[ωB97M-V//ωB97X-D3(BJ)] gas-phase ion-pair formation e⁻ + Ir(Me-amd)(C2H4) → Ir(Me-amd)⁻ (rearranged) + C2H4⁺ + e⁻, Me-amd: N,N'-dimethylacetamidinato (remark: not checked against measurements; includes a large, rough spin-orbit shift): thermochemical reaction threshold ΔE(0 K) = 11.97 eV
[PBE0-D3(BJ)//ωB97X-D3(BJ)] gas-phase negative ion formation via e⁻ + V(O)H → VH + O⁻ (remark: not checked against measurements): thermochemical reaction threshold ΔE(0 K) = 4.69 eV
[PBE0-D3(BJ)//ωB97X-D3(BJ)] gas-phase dissociative electron attachment e⁻ + GaMe2(iPr) → GaMe(iPr) + CH3⁻ (remark: not checked against measurements): thermochemical reaction threshold ΔE(0 K) = 3.17 eV
[CCSD(T)//ωB97X-D3(BJ)] the gas-phase ion-pair formation e⁻ + Ru(CO)3 → Ru(CO)2⁻ + CO⁺ + e⁻ (remark: not checked against measurements): thermochemical reaction threshold ΔE(0 K) = 14.24 eV
[ωB97M-V//ωB97X-D3(BJ)] capture of a free electron by vapor-phase B(SiH3)2 with dissociation to B(SiH3)⁻ + SiH3 (remark: not checked against measurements): thermochemical reaction threshold ΔE(0 K) = 2.39 eV
[r2SCAN-D4//ωB97X-D3(BJ)] gas-phase dissociative ionization e⁻ + Me-amd → CH3NCCH3 + NMe⁺ (rearranged) + 2 e⁻, parent molecule: the neutral radical of the N,N'-dimethylacetamidinato ligand (remark: not checked against measurements): thermochemical reaction threshold ΔE(0 K) = 10.97 eV
[r2SCAN-D4//ωB97X-D3(BJ)] gas-phase dissociative ionization e⁻ + HtBu-amd → CH3C(NH)NC(CH3)3 + tBu⁺ + 2 e⁻, parent molecule: N,N'-di-tert-butylacetamidine: thermochemical reaction threshold ΔE(0 K) = 9.65 eV
[ωB97M-V//ωB97X-D3(BJ)] the gas-phase dissociative ionization e⁻ + Nb(SiH3)Cl4 → NbCl4⁺ + SiH3 + 2 e⁻ (remark: not checked against measurements): thermochemical reaction threshold ΔE(0 K) = 9.29 eV
[ωB97M-V//ωB97X-D3(BJ)] the gas-phase dissociative electron attachment e⁻ + GeMe3(O2CH) → GeMe3⁻ + O2CH (remark: not checked against measurements): thermochemical reaction threshold ΔE(0 K) = 3.39 eV
[CCSD(T)//ωB97X-D3(BJ)] gas-phase negative ion formation via e⁻ + InHCl2 → InCl2 + H⁻ (remark: not checked against measurements): thermochemical reaction threshold ΔE(0 K) = 2.16 eV
[ωB97M-V//ωB97X-D3(BJ)] gas-phase ion-pair formation e⁻ + WO2(NMe2) → WO(NMe2)⁺ + O⁻ + e⁻ (remark: not checked against measurements; a ground state's spin is unsure; spin-contaminated): thermochemical reaction threshold ΔE(0 K) = 13.17 eV
[r2SCAN-D4//ωB97X-D3(BJ)] gas-phase dissociative electron attachment e⁻ + YCl3(SMe2) → YCl3⁻ + Me2S (remark: not checked against measurements): thermochemical reaction threshold ΔE(0 K) = -0.31 eV